Calculated properties

Q: What does r2SCAN molecular dynamics give for the recoil ejection of O from the surface of bare bixbyite In2O3(111) (50° off-normal (outward) kick at a random open azimuth on the outermost O atom, 3-fold O-In bonded to the surface, 1.78 nm² surface cell at 0 K) (remark: not checked against measurements; not converged with the k-mesh; a weaker kick sends it skimming sideways, and might free it in the end)?
A: The recoil energy at the ejection threshold is 7.64 eV and the ratio of threshold recoil energy to frozen-atom removal energy is 1.28.

Task: estimate the r2SCAN molecular dynamics result for the recoil ejection of Pt from the surface of bare (110) face of Pt (kick along the outward normal to the outermost Pt, 7 Pt-Pt bonds to the surface, 0.87 nm² cell at 0 K) (remark: this method missed its lab check on differences between elements' cohesive energies; r2SCAN probably overstates the slab's magnetism).
Answer: recoil energy at the ejection threshold 6.79 eV and ratio of threshold recoil energy to frozen-atom removal energy 1.12

Task: estimate the r2SCAN molecular dynamics result for the recoil ejection of Mo from the surface of clean Mo(100) surface after addition of 7.6 N/nm² (Mo given momentum along the outward surface normal, 9 Mo-Mo and 4 Mo-N bonds to the rest of the surface, Δz = 0.35 Å below the highest atom, 0.79 nm² cell, 0 K) (remark: this method missed its lab check on differences between elements' cohesive energies).
Answer: recoil energy at the ejection threshold 7.65 eV and ratio of threshold recoil energy to frozen-atom removal energy 1.02

Q: What does r2SCAN molecular dynamics give for the recoil ejection of Cl from the surface of initially bare Si(100), with buckled dimers (p(2×2)), then modified (added HCl: 6.8 per nm²) (kick along the outward normal to the Cl atom, which has 1 Cl-Si bond to the surface and is outermost, 1.18 nm² cell at 0 K) (remark: this method missed its lab check on differences between elements' cohesive energies)?
A: The threshold recoil energy at which the Cl leaves as Cl3Si is 4.69 eV.

Q: What does r2SCAN molecular dynamics give for the recoil ejection of O from the surface of fluorinated wurtzite ZnO(0001), with 5.6 bridging F per nm² (1.08 nm² slab at 0 K, O launched along the outward normal from 1.69 Å below the top atom, 4 bonds to substrate Zn) (remark: not checked against measurements)?
A: The recoil energy at the ejection threshold is 8.73 eV and the ratio of threshold recoil energy to frozen-atom removal energy is 1.25.

Task: estimate the r2SCAN molecular dynamics result for the recoil ejection of Cl from the surface of HCl/Ge(100) at a coverage of 0.8 HCl per nm² (starting from the clean p(2×2) buckled-dimer surface) (topmost Cl, bonded to 1 surface Ge atom, initial velocity along the outward normal, 1.28 nm² supercell, T = 0 K) (remark: this method missed its lab check on differences between elements' cohesive energies).
Answer: recoil energy at the ejection threshold 3.93 eV and ratio of threshold recoil energy to frozen-atom removal energy 1.08

Task: estimate the r2SCAN molecular dynamics result for the recoil ejection of HfF from the surface of hydroxylated monoclinic HfO2(-111) (2.3 terminal and 2.3 bridging OH per nm²) with OH replaced by F at 3.1 per nm² (outward-normal kick to the whole HfF group incl. shared ligands, 6 Hf-O and 1 F-Hf bonds to the surface, Hf 2.66 Å below the highest atom, 1.31 nm² cell, 0 K) (remark: not checked against measurements; it probably comes clear as an ion, and the cost of making it neutral is counted; may be off, as the trajectory didn't conserve energy well; it passes close to another atom; the threshold for a recoil of one of its atoms alone could be quite different).
Answer: threshold recoil energy at which the Hf leaves as HfFO2 21.4 eV

Task: estimate the r2SCAN molecular dynamics result for the recoil ejection of TiH from the surface of bare TiN(100) + 8.4 H/nm² (outward-normal kick to the whole TiH group, 4 Ti-N and 1 Ti-H bonds to the surface, Ti 2.78 Å below the highest atom, 0.71 nm² cell, 0 K) (remark: not checked against measurements; it passes close to another atom).
Answer: recoil energy at the ejection threshold 8.57 eV and ratio of threshold recoil energy to frozen-atom removal energy 1.10

Task: estimate the r2SCAN molecular dynamics result for the recoil ejection of Zr from the surface of clean ZrN(100) surface (0.84 nm² slab at 0 K, Zr launched along the outward normal from 0.14 Å below the top atom, 5 bonds to substrate N) (remark: not checked against measurements; the free atom's calculated spin isn't the real one's).
Answer: recoil energy at the ejection threshold 9.86 eV and ratio of threshold recoil energy to frozen-atom removal energy 1.02

Task: estimate the r2SCAN molecular dynamics result for the recoil ejection of N from the surface of AlN(0001), with three F for every four top Al atoms (kick along the outward normal to the N atom, which has 4 N-Al bonds to the surface and lies 2.23 Å below the highest atom, 1.00 nm² cell at 0 K) (remark: not checked against measurements).
Answer: recoil energy at the ejection threshold 14.3 eV and ratio of threshold recoil energy to frozen-atom removal energy 1.29

Q: What does r2SCAN molecular dynamics give for the recoil ejection of Mo from the surface of O-doped ML MoS2, 0.7 nm⁻² of O on S sites (kick along the outward normal to Mo, 5 Mo-S and 1 Mo-O bonds to the surface, 1.63 Å below the highest atom, 1.40 nm² cell at 0 K) (remark: not checked against measurements; it probably has to squeeze past another atom)?
A: The recoil energy at the ejection threshold is 21.8 eV and the ratio of threshold recoil energy to frozen-atom removal energy is 1.59.

Task: estimate the r2SCAN molecular dynamics result for the recoil ejection of Cu from the surface of clean Cu(111) surface after addition of 9.1 H/nm² (Cu given momentum along the outward surface normal, 9 Cu-Cu and 2 Cu-H bonds to the rest of the surface, Δz = 0.93 Å below the highest atom, 0.66 nm² cell, 0 K) (remark: this method missed its lab check on differences between elements' cohesive energies; it probably has to squeeze past another atom).
Answer: recoil energy at the ejection threshold 5.21 eV and ratio of threshold recoil energy to frozen-atom removal energy 1.04

Q: What does r2SCAN molecular dynamics give for the recoil ejection of N from the surface of initially bare cubic TaN(100), then modified (N replaced by O: 5.2 per nm²) (kick along the outward normal to the N atom, which has 4 N-Ta bonds to the surface and lies 2.38 Å below the highest atom, 0.77 nm² cell at 0 K) (remark: not checked against measurements; r2SCAN probably overstates the slab's magnetism; it probably has to squeeze past another atom; a weaker kick sends it skimming sideways, and might free it in the end)?
A: The recoil energy at the ejection threshold is 10.9 eV and the ratio of threshold recoil energy to frozen-atom removal energy is 1.25.

Q: What does r2SCAN molecular dynamics give for the recoil ejection of AlBr from the surface of clean Al(110) surface after addition of 4.4 Br/nm² (kick along the outward normal to the group AlBr as a whole with ligands that it shared with its neighbours, which has 7 Al-Al and 1 Br-Al bonds to the surface and whose Al lies 2.40 Å below the highest atom, 0.90 nm² cell at 0 K) (remark: this method missed its lab check on differences between elements' cohesive energies; the threshold for a recoil of one of its atoms alone could be quite different)?
A: The recoil energy at the ejection threshold is 2.82 eV and the ratio of threshold recoil energy to frozen-atom removal energy is 1.06.